## LaPd₅Si₂(011) surface (No. 71), Pd-terminated, with Si beneath
r²SCAN results
work function: 4.4 eV